amorphous Ga-Zn mixed oxide with a molar Ga-to-Zn ratio of 1:5, Ga atom (bonded to 4 O; 3.23 Å from the defect) at an O vacancy (charge +2; the missing O was bonded to 1 Ga and 2 Zn; nearest metals Zn at 2.0 Å, Ga at 2.0 Å, Zn at 2.5 Å, Zn at 3.2 Å and Ga at 3.2 Å) / r2SCAN (remark: such values missed their lab check; a learned potential made the glass) / quadrupole coupling C_Q of ⁷¹Ga: 26.0 MHz / field-gradient asymmetry η: 0.58
CH2CN* + O* -> CHCN* + OH* on Co (0001) / harmonic transition-state theory on r2SCAN+rVV10//rev-vdW-DF2 (remark: the same calculation in rev-vdW-DF2 missed its lab check on barriers) / log10 of the forward rate constant in s⁻¹ (200 °C, per site at unit coverages): 2.9 / log10 of the forward rate constant in s⁻¹ (300 °C, per site at unit coverages): 4.6 / log10 of the forward rate constant in s⁻¹ (400 °C, per site at unit coverages): 5.8 / log10 of the backward rate constant in s⁻¹ (300 °C, per site at unit coverages): 5.3
gas-phase reaction cyclo[CH(CH(CH3)2)CH2CH2CH(CH3)CH2CH2] → cyclo[CH(CH3)CH2CH2CHCH2CH2] + CH3CHCH3 / a collision-limit estimate on ωB97M(2)//PBE0-D3(BJ) with Lindemann falloff (remark: not checked against measurements) / log10 of an upper bound on the rate constant in s⁻¹ (300 °C, in 100 Pa of N2): -10.9
gaseous GaH2(PH3), name: dihydrido(phosphine)gallium / ωB97M-V without VV10//ωB97X-D3(BJ) / dipole moment: 3.54 D
(Gd, Sc)-codoped ZrO2 in the antipolar Pbca structure (6.25% and 6.25% cation substitution, respectively, with compensating vacancies at 3.12% of O sites), σ = 0, single SQS configuration, Zr28Gd2Sc2O62 / r2SCAN+rVV10 / mean Bader charge of Gd: 2.21 e / mean Bader charge of Zr: 2.68 e / mean Bader charge of Sc: 2.12 e / mean Bader charge of O: -1.35 e
the gas-phase protolysis MoOCl4 + CH3OH → MoO(CH3O)Cl3 + HCl / transition-state theory with Eckart tunneling on ωB97M-V//ωB97X-D3(BJ) (remark: this method missed its lab check on rates) / log10 of the rate constant in cm³ molecule⁻¹ s⁻¹ (100 °C, high-pressure limit): -14.9 / log10 of the rate constant in cm³ molecule⁻¹ s⁻¹ (200 °C, high-pressure limit): -14.8 / log10 of the rate constant in cm³ molecule⁻¹ s⁻¹ (300 °C, high-pressure limit): -14.6 / log10 of the rate constant in cm³ molecule⁻¹ s⁻¹ (400 °C, high-pressure limit): -14.5
Si3N4 (silicon nitride), PKA on the Si sublattice, β-Si3N4 structure, PKA coordinated by 4 N, 182-atom supercell, 0 K, recoil direction [-0.9 -0.1 1 -0.09], 56° from the direction to a bonded neighbor, impact parameter 1.3 Å with the N atom 3.0 Å ahead, single trajectory at a PKA energy of 81 eV / r2SCAN molecular dynamics / distance of the struck atom from its site (at 37.07 fs): 5.62 Å / distance of the struck atom from its site (at 55.72 fs): 6.37 Å
strontium tin phosphide (SrSnP) (space group P4/nmm, tetragonal) / r2SCAN (remark: without dispersion, so weakly bound layers or chains may lie too far apart) / lattice constant a: 4.379 Å / lattice constant c: 8.980 Å; vs measured: a = 4.345, c = 8.942 Å (NbCrN type)
Si (silicon) (space group Fd-3m, cubic), substitutional Ni on the Si site at the Lomer dislocation core, Burgers vector 1/2⟨110⟩, line along ⟨110⟩, glide plane (001), core structure: 5/7 ring, one defect per 15.4 Å of line / HSE06 on r2SCAN geometries (remark: the same calculation in r2SCAN missed its lab check; the crystal between the cell's cores is strongly sheared) / binding energy to the dislocation (positive if they attract, Fermi level 0.23 eV above the valence band): 1.17 eV / binding energy to the dislocation (positive if they attract, Fermi level 0.93 eV above the valence band): 1.15 eV
gas-phase reaction Al(CH3CH(CH3)O)(C2H5)2 → Al(C2H5)2 + CH3CH(CH3)O / CCSD(T)//PBE0-D3(BJ) (remark: not checked against measurements) / reaction enthalpy at 298 K: 499.2 kJ/mol
substitutional Ag on one Si site 0.4 Å below the Si-terminated TaSi2(10-12) surface / RPBE on rescaled rev-vdW-DF2 geometries (remark: the same calculation in rev-vdW-DF2 missed its lab check on pure metals) / substitution energy (Ag taken from solid Ag, Si returned to solid Si): 0.98 eV / segregation energy (from the like site 4.2 Å deep, negative if this site is favored): -1.39 eV
C at the asymmetric 82° grain boundary (-1 3 -2)/(-1 0 1) in C54 TiSi2, lowest arrangement found, 4.97 solute atoms per nm², with a the shortest axis and c the longest / r2SCAN / shortest C-Si distance: 1.84 Å / mean Bader charge of the C solute atoms: -2.56 e / mean Voronoi volume of the C solute atoms: 9.4 Å³
bare TiN(100), reaction HCOOH → O2CH* + H* (by O-H scission, with the H going to the surface's N), 1.16 nm² cell / optB88-vdW//r2SCAN+rVV10 (remark: r2SCAN+rVV10 missed its lab check on barriers) / activation barrier (from the adsorbed state): 0.01 eV / transition-state energy (relative to the separated reactants): -1.06 eV
the reaction CH3NCH* → CH3NC* + H* on Mo/N-terminated β-Mo2N(001) / optB88-vdW//rev-vdW-DF2 (remark: not checked against measurements) / reaction energy (each species adsorbed separately): 0.11 eV
bare Mo(110), reaction MoO2Br2 → MoO2Br* + Br* at a full inhibitor layer of acetylacetone (enol) (bound by Hacac → C5H7O2* + ½ H2; 3.3 per nm²), 1.54 nm² cell, gas at 10 Pa / transition-state theory on r2SCAN+rVV10 (remark: not checked against measurements; from a constrained structure, not a true saddle; the adsorbed precursor is ionized, so this holds only at about one per cell; the inhibitors move aside, over an unknown barrier; the top may be a constrained point on the way into the layer; with estimated vibrations) / log10 of the prefactor of the reaction from the adsorbed state in s⁻¹ (400 °C): 12.2 / log10 of the rate constant of the reaction from the adsorbed state in s⁻¹ (400 °C): -2.2
amorphous form of In2O3, O atom (bonded to 4 In; 3.50 Å from the defect) at an O vacancy holding one H (charge -1; as H on metal; the missing O was bonded to 3 In; nearest metals In at 1.8 Å, In at 1.9 Å, In at 2.2 Å, In at 3.5 Å and In at 3.5 Å) / r2SCAN (remark: not checked against measurements; a learned potential made the glass; it may ionize in a larger cell; metals trap two of the electrons, and in HSE06 such forms are almost never as stable as charge +1; without the cell's charged background, about 0.2 eV higher per unit of positive charge; with the core hole its sign may differ) / initial-state O 1s binding-energy shift (relative to its element's mean in the defect-free film): 0.22 eV / initial-state O 1s binding-energy shift (relative to the same atom without the defect): 0.02 eV